Mn4FePtNi4, (110) surface slab, slab thickness of about 9 Å, indexed in the ordered cell, Mn atoms nearest the surface replaced with Pd by HSE => net spin moment 1.98 μB per atom